At the DFT (PBEsol) level, Rb<sub>2</sub>Pd<sub>3</sub>Te<sub>4</sub> (Fddd) shows a theoretical minimum direct energy gap of 0.609 eV. At the AM05 level, InGa<sub>3</sub>Al<sub>2</sub>As<sub>6</sub> (P3m1) shows a theoretical minimum direct energy gap of 0.318 eV. At the GW (G0W0 from PBE) level, SiC (P3m1) shows a theoretical minimum direct energy gap of 3.814 eV. As measured, SiC (cubic, F-43m) has a smallest direct gap of 6.0 eV (300 K). According to HSEsol, a sheet of SnGeSSe (+2% biaxial strain in its plane) has a theoretical minimum direct energy gap of 1.698 eV. According to HSE06 hybrid DFT, In<sub>2</sub>PAs (P-4m2) (-1.5% biaxial strain in the (001) plane) has a theoretical minimum direct energy gap of 0.687 eV. At the DFT (PBEsol) level, Sc<sub>4</sub>AlN<sub>5</sub> (Immm) (+0.8% biaxial strain in the (010) plane) (remark: doubtful: the gap is so narrow that the bands may be crossed or inverted) shows a theoretical minimum direct energy gap of 0.675 eV. At the WC level, GaAl<sub>2</sub>Sb<sub>3</sub> (P3m1) shows a theoretical minimum direct energy gap of 0.294 eV. According to r2SCAN meta-GGA, In<sub>2</sub>ScAl<sub>2</sub>N<sub>5</sub> (R3m) has a theoretical minimum direct energy gap of 1.586 eV. At the vdW-DF-C09 level, Lu<sub>2</sub>InGaO<sub>6</sub> (P-3m1) shows a theoretical minimum direct energy gap of 0.992 eV. According to rev-vdW-DF2, 4H-SnS<sub>2</sub> has a theoretical minimum direct energy gap of 1.127 eV. Measurements on SnS2 (CdI2 type, P-3m1) find a smallest direct gap of 2.88 eV (single crystal, forbidden direct transitions, optical absorption). According to GW (G0W0 from PBE), anatase-type SnO<sub>2</sub> (+2% uniaxial strain along [001]) has a theoretical minimum direct energy gap of 3.702 eV. Measurements on unstrained SnO2 (P42/mnm) find a band gap of 3.5 eV (approximate). At the DFT-LDA level, TiSiN<sub>2</sub>O (P2<sub>1</sub>) shows a theoretical minimum direct energy gap of 2.521 eV.